{"compound": "Ni2LiIO6", "space_group": "R3, no. 146", "system": "neutral v_O defect (4-fold site), calculated in a cell of 40 atoms", "method": "PBEsol", "net μ_spin per cell [μB]": 0.000, "largest atomic spin magnetic moment [μB]": 1.280}
{"compound": "In2S3", "space_group": "P-1", "system": "P substituting for S (site 1 of 3), 1 in 18", "method": "PBEsol+D3", "remark": "doubtful", "net μ_spin per cell [μB]": 0.311, "largest atomic spin magnetic moment [μB]": 0.108}
{"compound": "double perovskite ZrLa2MgO6", "system": "Sc_Zr defect, substitution level 1/4", "method": "r2SCAN", "net μ_spin per cell [μB]": 1, "largest atomic spin magnetic moment [μB]": 0.094}
{"compound": "ZrBaSiO5", "space_group": "C2/c, no. 15", "system": "Lu_Ba defect, substitution level 1/4", "method": "r²SCAN+D3(BJ)-ATM", "net μ_spin per cell [μB]": 1, "largest atomic spin magnetic moment [μB]": 0.150}
{"compound": "HfY2MgO6", "space_group": "R3, no. 146", "system": "neutral Y_Hf defect, calculated in a cell of 40 atoms", "method": "r2SCAN", "net μ_spin per cell [μB]": 1, "largest atomic spin magnetic moment [μB]": 0.136}
{"compound": "Cu5U", "space_group": "F-43m, no. 216", "system": "neutral Cu_U defect, calculated in a cell of 24 atoms", "method": "AM05", "remark": "doubtful: the cells may be in different spin or electronic states, so their differences needn't come from the stated change", "net μ_spin per cell [μB]": 4.993}
{"compound": "Fe2CdO4", "space_group": "I4_1/amd, no. 141", "system": "neutral v_Fe defect, calculated in a cell of 28 atoms", "method": "PBEsol", "remark": "doubtful: the moment doesn't fit the electron count, so bands are partly filled on this k-mesh", "net μ_spin per cell [μB]": 2.295, "largest atomic spin magnetic moment [μB]": 3.593}
{"compound": "ordered Cs0.5Rb1.5CdSn", "space_group": "Pm, no. 6", "system": "neutral v_Rb defect (site 1 of 3), calculated in a cell of 32 atoms", "method": "TM", "remark": "doubtful: the moment doesn't fit the electron count, so bands are partly filled on this k-mesh", "net μ_spin per cell [μB]": 0.750, "largest atomic spin magnetic moment [μB]": 0.121}